Computed values

## 4H-silicon carbide (space group P6₃mc), sulfur substitutional on silicon, 4H polytype, charge 0, on the Si site with 4 C at 1.88 to 1.89 Å
r2SCAN results
Bader charge of C (one atom 5.0 Å from the defect's centre): -2.74 e

## amorphous SiO₂ after drying, with 1.4 free OH/nm² and exposed, strained Si centers, C atom (in C2F3O2; bonded to 2 O and C) of reacted CF3COOH (split into C2F3O2 (on Si) and H (on O)), coverage 0.69 per nm²
r²SCAN on r²SCAN+rVV10 geometries results
remark: one small patch, and a learned potential made the glass; the surface is metastable, as it has a lower form; other products may be lower
Bader charge of C (ground state): 1.71 e

## bare Si(100), with buckled dimers (p(2×2)), C atom (bonded to H, O and 2 C) of intact adsorbed iPrOH, coverage 0.85 per nm²
r²SCAN on r²SCAN+rVV10 geometries results
remark: less sure, as electrons probably drifted into a level that the hole pulls down
Bader charge of C (with the core hole, counting its charge): -0.67 e
adsorbate's gain of Bader electrons with the core hole (which overstates the charge transfer): 0.25

## a-HfO₂ functionalized with OH at 6.7 groups/nm², C atom (bonded to 3 H and N; one of 2 alike) of intact adsorbed HNMe2, coverage 0.84 per nm²
r²SCAN on r²SCAN+rVV10 geometries results
remark: one small patch, and a learned potential made the glass
Bader charge of C (ground state): 0.33 e
Bader charge of C (with the core hole, counting its charge): -0.79 e
adsorbate's gain of Bader electrons with the core hole (which overstates the charge transfer): 0.11

## bare Mo(110), C atom (bonded to 2 H, C and S) of intact adsorbed EtSH, coverage 0.89 per nm²
r²SCAN on r²SCAN+rVV10 geometries results
remark: at best metastable, as a reacted form is lower
Bader charge of C (ground state): -0.07 e
Bader charge of C (with the core hole, counting its charge): -1.08 e
adsorbate's gain of Bader electrons with the core hole (which overstates the charge transfer): 0.70

## hydroxylated α-Al2O3(0001), with 15.3 bridging OH per nm², C atom (in C2H6Al; bonded to 3 H and Al; C-Al 2.02 Å) of the adsorbed product of the step O-SiMe3* + Al2Me6 → O-Al2Me5* + SiMe4 (earlier: SiMe3(NMe2) binds at O-H and loses NMe2 as HNMe2), coverage 0.73 per nm²
r²SCAN on r²SCAN+rVV10 geometries results
remark: the product may have lower forms
Bader charge of C (ground state): -0.70 e
Bader charge of C (with the core hole, counting its charge): -1.40 e
adsorbate's gain of Bader electrons with the core hole (which overstates the charge transfer): 0.10

## O-precovered Ru(0001) (0.25 ML, hcp sites, 2×2), C atom (in C7H9; bonded to 3 H and C) of the adsorbed product of the step Ru(EtCp)2 → Ru(EtCp)* + EtCp*, coverage 0.99 per nm²
r²SCAN on r²SCAN+rVV10 geometries results
remark: the product may have lower forms
Bader charge of C (ground state): 0.02 e

## bare a-InGaZnO₄, C atom (bonded to 2 H, C and Zn) of intact adsorbed ZnEt2, coverage 0.86 per nm²
r²SCAN on r²SCAN+rVV10 geometries results
remark: one small patch, and a learned potential made the glass; at best metastable, as a reacted form is lower
Bader charge of C (ground state): -0.28 e
Bader charge of C (with the core hole, counting its charge): -1.15 e
adsorbate's gain of Bader electrons with the core hole (which overstates the charge transfer): 0.14